Computed values

crystal; space group; method; result
YGaIrO6; P-31c; r2SCAN; "one-dimensional r.m.s. amplitude of vibration of yttrium atoms at 0 K 0.037 Å; one-dimensional r.m.s. amplitude of vibration of gallium atoms at 0 K 0.038 Å; one-dimensional r.m.s. amplitude of vibration of iridium atoms at 0 K 0.026 Å; one-dimensional r.m.s. amplitude of vibration of oxygen atoms at 0 K 0.054 Å"
CaAu2O4; I41/a; r2SCAN; "one-dimensional r.m.s. amplitude of vibration of calcium atoms at 0 K 0.049 Å; one-dimensional r.m.s. amplitude of vibration of gold atoms at 0 K 0.027 Å; one-dimensional r.m.s. amplitude of vibration of oxygen atoms at 0 K 0.053 Å"
C4H12Cl2FeO4; P2_1/c; r2SCAN+rVV10; "one-dimensional r.m.s. amplitude of vibration of iron atoms at 0 K 0.051 Å; one-dimensional r.m.s. amplitude of vibration of hydrogen atoms at 0 K 0.141 Å; one-dimensional r.m.s. amplitude of vibration of carbon atoms at 0 K 0.070 Å; one-dimensional r.m.s. amplitude of vibration of oxygen atoms at 0 K 0.073 Å; one-dimensional r.m.s. amplitude of vibration of chlorine atoms at 0 K 0.064 Å"
Ba2NiZrS5; Cmc21; r2SCAN+rVV10; "one-dimensional r.m.s. amplitude of vibration of barium atoms at 0 K 0.040 Å; one-dimensional r.m.s. amplitude of vibration of nickel atoms at 0 K 0.050 Å; one-dimensional r.m.s. amplitude of vibration of zirconium atoms at 0 K 0.042 Å; one-dimensional r.m.s. amplitude of vibration of sulfur atoms at 0 K 0.054 Å"
Sr2Cu(HSeO3)2(SeO3)2; P-1; r2SCAN; "one-dimensional r.m.s. amplitude of vibration of strontium atoms at 0 K 0.043 Å; one-dimensional r.m.s. amplitude of vibration of copper atoms at 0 K 0.043 Å; one-dimensional r.m.s. amplitude of vibration of hydrogen atoms at 0 K 0.135 Å; one-dimensional r.m.s. amplitude of vibration of selenium atoms at 0 K 0.041 Å; one-dimensional r.m.s. amplitude of vibration of oxygen atoms at 0 K 0.066 Å"
Cs3Mo2O7Br; P6_3/mmc; r2SCAN; "one-dimensional r.m.s. amplitude of vibration of cesium atoms at 0 K 0.049 Å; one-dimensional r.m.s. amplitude of vibration of molybdenum atoms at 0 K 0.042 Å; one-dimensional r.m.s. amplitude of vibration of oxygen atoms at 0 K 0.075 Å; one-dimensional r.m.s. amplitude of vibration of bromine atoms at 0 K 0.061 Å"
TiWO4; P2/m; r2SCAN+U; "one-dimensional r.m.s. amplitude of vibration of titanium atoms at 0 K 0.043 Å; one-dimensional r.m.s. amplitude of vibration of tungsten atoms at 0 K 0.027 Å; one-dimensional r.m.s. amplitude of vibration of oxygen atoms at 0 K 0.054 Å"
Lu2TiO5; Pnma; r2SCAN; "one-dimensional r.m.s. amplitude of vibration of lutetium atoms at 0 K 0.029 Å; one-dimensional r.m.s. amplitude of vibration of titanium atoms at 0 K 0.036 Å; one-dimensional r.m.s. amplitude of vibration of oxygen atoms at 0 K 0.054 Å"
Th2N2Se; P-3m1; r2SCAN; "one-dimensional r.m.s. amplitude of vibration of thorium atoms at 0 K 0.026 Å; one-dimensional r.m.s. amplitude of vibration of nitrogen atoms at 0 K 0.056 Å; one-dimensional r.m.s. amplitude of vibration of selenium atoms at 0 K 0.041 Å"
IrSbSe4; C2/m; r2SCAN+rVV10; "one-dimensional r.m.s. amplitude of vibration of iridium atoms at 0 K 0.028 Å; one-dimensional r.m.s. amplitude of vibration of antimony atoms at 0 K 0.036 Å; one-dimensional r.m.s. amplitude of vibration of selenium atoms at 0 K 0.039 Å"
La6MoO12; R-3; r2SCAN; "one-dimensional r.m.s. amplitude of vibration of lanthanum atoms at 0 K 0.033 Å; one-dimensional r.m.s. amplitude of vibration of molybdenum atoms at 0 K 0.032 Å; one-dimensional r.m.s. amplitude of vibration of oxygen atoms at 0 K 0.060 Å"
Sc2OSe2; C2/m; r2SCAN; "one-dimensional r.m.s. amplitude of vibration of scandium atoms at 0 K 0.046 Å; one-dimensional r.m.s. amplitude of vibration of oxygen atoms at 0 K 0.059 Å; one-dimensional r.m.s. amplitude of vibration of selenium atoms at 0 K 0.042 Å"
V2MoF8; C2/m; r2SCAN+U; "one-dimensional r.m.s. amplitude of vibration of vanadium atoms at 0 K 0.041 Å; one-dimensional r.m.s. amplitude of vibration of molybdenum atoms at 0 K 0.036 Å; one-dimensional r.m.s. amplitude of vibration of fluorine atoms at 0 K 0.064 Å"
MnV2Se4; C2/m; r2SCAN; "one-dimensional r.m.s. amplitude of vibration of manganese atoms at 0 K 0.050 Å; one-dimensional r.m.s. amplitude of vibration of vanadium atoms at 0 K 0.043 Å; one-dimensional r.m.s. amplitude of vibration of selenium atoms at 0 K 0.040 Å"
ScAl3N4; Cm; r2SCAN; "one-dimensional r.m.s. amplitude of vibration of scandium atoms at 0 K 0.039 Å; one-dimensional r.m.s. amplitude of vibration of aluminum atoms at 0 K 0.043 Å; one-dimensional r.m.s. amplitude of vibration of nitrogen atoms at 0 K 0.050 Å"
BaRh2Ge2; I4/mmm; r2SCAN; "one-dimensional r.m.s. amplitude of vibration of barium atoms at 0 K 0.039 Å; one-dimensional r.m.s. amplitude of vibration of rhodium atoms at 0 K 0.036 Å; one-dimensional r.m.s. amplitude of vibration of germanium atoms at 0 K 0.040 Å"
La3VO6; Cmc2_1; r2SCAN+U; "one-dimensional r.m.s. amplitude of vibration of lanthanum atoms at 0 K 0.033 Å; one-dimensional r.m.s. amplitude of vibration of vanadium atoms at 0 K 0.041 Å; one-dimensional r.m.s. amplitude of vibration of oxygen atoms at 0 K 0.061 Å"
Pu(BH4)2; R-3m; r2SCAN; "one-dimensional r.m.s. amplitude of vibration of plutonium atoms at 0 K 0.036 Å; one-dimensional r.m.s. amplitude of vibration of boron atoms at 0 K 0.072 Å; one-dimensional r.m.s. amplitude of vibration of hydrogen atoms at 0 K 0.147 Å"
Rb2Hg(SeO3)2; R-3m; r2SCAN; "one-dimensional r.m.s. amplitude of vibration of rubidium atoms at 0 K 0.052 Å; one-dimensional r.m.s. amplitude of vibration of mercury atoms at 0 K 0.038 Å; one-dimensional r.m.s. amplitude of vibration of selenium atoms at 0 K 0.044 Å; one-dimensional r.m.s. amplitude of vibration of oxygen atoms at 0 K 0.072 Å"
Gd4GeO8; Pnma; r2SCAN; "one-dimensional r.m.s. amplitude of vibration of gadolinium atoms at 0 K 0.031 Å; one-dimensional r.m.s. amplitude of vibration of germanium atoms at 0 K 0.035 Å; one-dimensional r.m.s. amplitude of vibration of oxygen atoms at 0 K 0.057 Å"
Nb7Ni6; R-3m; r2SCAN; "one-dimensional r.m.s. amplitude of vibration of niobium atoms at 0 K 0.035 Å; one-dimensional r.m.s. amplitude of vibration of nickel atoms at 0 K 0.040 Å"
Ca(HSeO3)2·H2O; P-1; r2SCAN; "one-dimensional r.m.s. amplitude of vibration of calcium atoms at 0 K 0.049 Å; one-dimensional r.m.s. amplitude of vibration of hydrogen atoms at 0 K 0.134 Å; one-dimensional r.m.s. amplitude of vibration of selenium atoms at 0 K 0.043 Å; one-dimensional r.m.s. amplitude of vibration of oxygen atoms at 0 K 0.069 Å"
Dy4B6O15; C2/c; r2SCAN; "one-dimensional r.m.s. amplitude of vibration of dysprosium atoms at 0 K 0.030 Å; one-dimensional r.m.s. amplitude of vibration of boron atoms at 0 K 0.049 Å; one-dimensional r.m.s. amplitude of vibration of oxygen atoms at 0 K 0.051 Å"
ScInSe2; R-3m; r2SCAN+rVV10; "one-dimensional r.m.s. amplitude of vibration of scandium atoms at 0 K 0.048 Å; one-dimensional r.m.s. amplitude of vibration of indium atoms at 0 K 0.059 Å; one-dimensional r.m.s. amplitude of vibration of selenium atoms at 0 K 0.044 Å"
Ba3NiTa2O9; P-3m1; r2SCAN+U; "one-dimensional r.m.s. amplitude of vibration of barium atoms at 0 K 0.035 Å; one-dimensional r.m.s. amplitude of vibration of nickel atoms at 0 K 0.039 Å; one-dimensional r.m.s. amplitude of vibration of tantalum atoms at 0 K 0.026 Å; one-dimensional r.m.s. amplitude of vibration of oxygen atoms at 0 K 0.057 Å"
fergusonite LaNbO4; C2/c; r2SCAN; "one-dimensional r.m.s. amplitude of vibration of lanthanum atoms at 0 K 0.033 Å; one-dimensional r.m.s. amplitude of vibration of niobium atoms at 0 K 0.035 Å; one-dimensional r.m.s. amplitude of vibration of oxygen atoms at 0 K 0.060 Å"
Co2(TeO3)F2; Pnma; r2SCAN+U; "one-dimensional r.m.s. amplitude of vibration of cobalt atoms at 0 K 0.041 Å; one-dimensional r.m.s. amplitude of vibration of tellurium atoms at 0 K 0.033 Å; one-dimensional r.m.s. amplitude of vibration of oxygen atoms at 0 K 0.059 Å; one-dimensional r.m.s. amplitude of vibration of fluorine atoms at 0 K 0.063 Å"
Mg3MoN4; C2/m; r2SCAN; "one-dimensional r.m.s. amplitude of vibration of magnesium atoms at 0 K 0.050 Å; one-dimensional r.m.s. amplitude of vibration of molybdenum atoms at 0 K 0.031 Å; one-dimensional r.m.s. amplitude of vibration of nitrogen atoms at 0 K 0.053 Å"
ZnWN2; P6_3/mmc; r2SCAN; "one-dimensional r.m.s. amplitude of vibration of zinc atoms at 0 K 0.043 Å; one-dimensional r.m.s. amplitude of vibration of tungsten atoms at 0 K 0.023 Å; one-dimensional r.m.s. amplitude of vibration of nitrogen atoms at 0 K 0.049 Å"
BiGeSbO6; P-31c; r2SCAN; "one-dimensional r.m.s. amplitude of vibration of bismuth atoms at 0 K 0.032 Å; one-dimensional r.m.s. amplitude of vibration of germanium atoms at 0 K 0.034 Å; one-dimensional r.m.s. amplitude of vibration of antimony atoms at 0 K 0.029 Å; one-dimensional r.m.s. amplitude of vibration of oxygen atoms at 0 K 0.054 Å"
Sc4Bi3Te; Cmmm; r2SCAN+rVV10; "one-dimensional r.m.s. amplitude of vibration of scandium atoms at 0 K 0.051 Å; one-dimensional r.m.s. amplitude of vibration of bismuth atoms at 0 K 0.033 Å; one-dimensional r.m.s. amplitude of vibration of tellurium atoms at 0 K 0.038 Å"
MoSI; F-43m; r2SCAN; "one-dimensional r.m.s. amplitude of vibration of molybdenum atoms at 0 K 0.033 Å; one-dimensional r.m.s. amplitude of vibration of sulfur atoms at 0 K 0.047 Å; one-dimensional r.m.s. amplitude of vibration of iodine atoms at 0 K 0.037 Å"